Mg2SeSO8 (space group No. 38) by SevenNet-0 (machine-learned potential) => volume 12.1 Å³ per atom
Pb9TiO11 (space group No. 75), (001) in-plane biaxial strain of -2.25% by PET-OMat-S+D3(BJ) (machine-learned potential) => volume 18.6 Å³ per atom
ZnO by LDA => energy relative to the P42/mnm structure -36.41 meV/atom
GaAlNSb (space group No. 156) by PBE => formation energy -0.07 eV per atom
FeZn2Al3 (space group No. 167) by PBE => volume 14.2 Å³ per atom
Pd3CuSn2 (space group No. 71) by PBE => density of states within about 0.2 eV of the Fermi level 0.424 states/eV per atom, shear modulus (Hill average) 25.47 GPa, Young's modulus (Hill average) 71.09 GPa, Poisson's ratio (Hill average) 0.395, longitudinal speed of sound in a polycrystal 3.924 km/s, transverse speed of sound in a polycrystal 1.632 km/s
HfZrGe2O8 (space group No. 119) by PBEsol => hole mass (harmonic mean over directions) 2.329 m_e
half-Heusler YNiBi (space group No. 216) by r2SCAN => theoretical band gap 0.29 eV
PbSiF6 (space group No. 148), (10-10) in-plane biaxial strain of +0.5% by LDA => volume 12.6 Å³ per atom
GeO, sheet by PBE => mean distance to the nearest neighbour 2.098 Å, height between the outermost atoms 2.114 Å, lattice constant a 3.624 Å, mean distance from the Ge site to its 4 nearest neighbours 2.098 Å
ordered SnS0.5Se0.5 (space group No. 31) by rev-vdW-DF2 => mean electron effective mass 0.17 electron masses
Cr4AlN3 (space group No. 194) by PET-OMat-S (machine-learned potential) => volume 10.0 Å³ per atom
Mn3SnC (space group No. 166) by MACE-MPA-0 (machine-learned potential) (remark: doubtful) => formation energy -0.10 eV per atom
PbCdSe2 (space group R3m), at 4 GPa by PET-MAD-S 1.6 (machine-learned potential) => volume 30.6 Å³ per atom
4H-SiC (space group No. 186), under an applied pressure of 10 GPa by GFN1-xTB (tight binding) => theoretical band gap 2.41 eV [lab value: SiC (4H, P63mc): band gap 3.28 eV (p-type)]
ordered Cd0.5Hg0.5Br2 (space group No. 115), (001) in-plane biaxial strain of +2% by GW (G₀W₀@PBE) => theoretical band gap 3.00 eV